Simulation summary

rock-salt PbS, point defect W(Pb), best-case growth conditions for incorporation, μ_W = -0.07 eV and μ_Pb = 0 eV with the elemental standard states as zero | r²SCAN+rVV10 with HSE06 band edges (remark: not checked against measurements) | formation energy with Fermi level at valence band top (charge +4) 0.41 eV | formation energy with Fermi level at valence band top (charge +3) 0.78 eV | formation energy with Fermi level at valence band top (charge +2) 1.22 eV | formation energy with Fermi level in mid gap 1.99 eV
amorphous Ga-Zn oxide (Ga:Zn = 1:5), O atom (bonded to 1 Ga and 3 Zn; 2.86 Å from the defect) at interstitial H (charge -1; as H on metal; nearest metals Zn at 1.6 Å, Zn at 1.8 Å, Zn at 3.1 Å, Zn at 3.2 Å and Ga at 3.3 Å) | HSE06 on r²SCAN geometries (remark: such values missed their lab check; a learned potential made the glass; usually not the lowest form at this charge) | quadrupole coupling C_Q of ¹⁷O 2.57 MHz
baddeleyite-type HfO2, Sr(Hf)-S(O), charge -1, spin 1/2, on the O site with 3 Hf at a mean 2.08 Å, about C1 symmetry, nucleus: O with 3 Hf at 2.09 to 2.15 Å, 2.56 Å from the atom with the most spin | PBEsol on HSE06 geometries (remark: this charge is never the stable one; the sign means little, as η is near 1) | quadrupole coupling eQVzz/h of ¹⁷O 1.14 MHz
CuAu-I Ga0.5Al0.5As, point defect I(As), ordered alloy | r²SCAN with HSE06 band edges (remark: such peaks were too low in GaN) | emission peak if radiative (hole capture at charge 0) 0.95 eV